Q: What does r²SCAN on r²SCAN+rVV10 geometries give for a surface Ru atom (bonded to 9 Ru, and to 2 C of the adsorbate; 0.1 Å above the adsorbate-free surface's top heavy atom; one of 2 alike) beside intact adsorbed HfCp2Me2 on clean Ru(0001) surface (adsorbate coverage of 0.99 per nm²) (remark: at best metastable, as a reacted form is lower)?
A: The ground-state QTAIM charge of Ru is 0.06 e, the Ru Bader charge (core-hole state, incl. hole charge) is -0.23 e and the spread of initial-state Ru 3d5/2 binding-energy shifts over like sites (maximum minus minimum) is 0.07 eV.